Simulation summary

r2SCAN meta-GGA gives Hf₃Al₂B₄ in R32 (-0.8% uniaxial strain along [1-100]) a volume of 12.4 A^3/atom. r2SCAN+D3(BJ)-ATM gives Y₃Lu₅O₄ in C2 a volume of 18.8 A^3/atom. rigid-ion Morse (force field) predicts that Mg₄CoNiO₆ in C2/m has a volume of 9.5 A^3/atom. HSE06 hybrid DFT predicts that Sn₂Si₇C in R3m (+1.5% biaxial strain in the (0001) plane) has a volume of 21.0 A^3/atom. MACE-MPA-0 (machine-learned potential) gives Ti₂In in P6₃/mmc a volume of 18.5 A^3/atom. HISS+SOC gives Zr₂Cu₂Si₂AsP in P4mm a volume of 15.5 A^3/atom. HSE06 hybrid DFT gives SnPb2SiO8 in Immm a volume of 11.8 A^3/atom. DFT (PBEsol) gives ordered V₅In₀.₅Ga₀.₅ in C2/m (-1% biaxial strain in the (100) plane) a volume of 13.5 A^3/atom. DFT (PBEsol) gives Sc₂Au₄Cu₂B in I4/mmm a volume of 15.6 A^3/atom. HSE03+SOC predicts that HfIr₂Ga in I4/mmm (-0.8% biaxial strain in the (001) plane) has a volume of 15.4 A^3/atom. MACE-MPA-0 (machine-learned potential) predicts that MgIrPtZn in F4̄3m has a volume of 14.7 A^3/atom. r2SCAN meta-GGA predicts that Sr₂AuGe in Amm2 has a volume of 29.7 A^3/atom. DFT-LDA predicts that Sc3SbBi2 in P-3m1 has a volume of 24.8 A^3/atom. PET-OMat-S (machine-learned potential) predicts that NaBiSTe in R3m has a volume of 29.0 A^3/atom. DFT (PBEsol) predicts that TaMoRu₄Pt₂ in I4/mmm has a volume of 14.3 A^3/atom. DFT (PBEsol) predicts that Y₂Ga in I4/mcm has a volume of 26.1 A^3/atom.